Calculated properties

tetragonal cesium thallium telluride CsTlTe₂ (I4/mcm, No. 140) / r2SCAN+rVV10 / compression modulus 18 GPa
tetragonal lithium gallium oxide LiGaO₂ (I4₁/amd, No. 141) / HSE / formation energy -2.03 eV per atom
cubic iron vanadium oxide FeV₂O₄ (Fd-3m, No. 227) / r2SCAN+U / maximum local magnetic moment 3.32 Bohr magnetons / magnetization 0.00 T; vs observed: saturation moment per atom 0.151 μB (spinel)
orthorhombic SnICl (Pmmn, No. 59) / HSE / computed minimum vertical gap between the valence and conduction bands 2.48 eV / computed band gap in the presence of spin-orbit coupling 2.33 eV
rhombohedral lead iridium oxide Pb₅Ir₃O₁₄(10-11) slab (R-3m, No. 166) / r²SCAN / surface formation energy 0.86 J/m2
tetragonal magnesium hafnium titanium nitride MgHf₂TiN₄ (P4/mmm, No. 123), hydrogen at an interstitial site / OFR2 (remark: in a cell of 16 atoms) / binding energy of a single interstitial H atom -1.72 eV / ΔV on adding one H atom 3.2 Å3
tetragonal ruthenium aluminum silicide Ru₅Al₇Si (I4mm, No. 107) / r²SCAN / spin polarization P of the electric current (P < 0 for minority spin) 0.00 % / lowest intraband plasma frequency over all polarization directions 1.01 eV / plasma frequency maximized over polarization directions 3.08 eV / ρλ product 35.1 10⁻¹⁶ Ω m² / product of bulk resistivity and mean free path along the most favourable axis 24.8 10⁻¹⁶ Ω m² / ρλ along the worst axis 208.9 10⁻¹⁶ Ω m²
rhombohedral magnesium titanium nitride MgTiN₂ (R-3m, No. 166) / r2SCAN+rVV10 / volume 9.7 A^3/atom
Nb2VSe4 (P21/m) / r²SCAN / G-modulus 42 GPa / Young's modulus (Y) 103 GPa
monoclinic bismuth copper ruthenium sulfide BiCuRuS₄ (P2₁, No. 4) / HSE06+D3 / volume 17.9 A^3/atom
hexagonal titanium rhenium aluminum carbide Ti₂Re₂AlC₃ (P6₃/mmc, No. 194) / r²SCAN (remark: the magnetic order is undecided) / maximum local magnetic moment 0.08 Bohr magnetons / magnetization 0.05 T / absolute value of the spin polarization at E_F 3 % / ferromagnetic stabilization energy relative to the lowest competing magnetic order 3 meV per magnetic atom
orthorhombic Sr₂Ba₂SiTe₂ (I2₁2₁2₁, No. 24) / r2SCAN+rVV10 / G-modulus 20 GPa / Young's modulus (Y) 49 GPa